DFT results

We ran B3LYP on SnGeSSe [P21/m, no. 11] (biaxially strained by -1% in the (001) plane) and found that its theoretical minimum direct band gap is 1.980 eV.
We ran DFT-LDA on Cd5MgS5Se [Cm, no. 8] and found that its theoretical minimum direct band gap is 1.005 eV.
We ran AM05 on indium gallium aluminum phosphide (In3GaAl2P6) [C222, no. 21] and found that its theoretical minimum direct band gap is 1.567 eV.
We ran PBEsol0+SOC on LaAsO3 [R3m] and found that its theoretical minimum direct band gap is 6.219 eV, its G_VRH is 13.30 GPa, its modulus of elasticity (Hill average) is 36.91 GPa, its C11 is 134.0 GPa, its C12 is 100.7 GPa and its C13 is 45.38 GPa.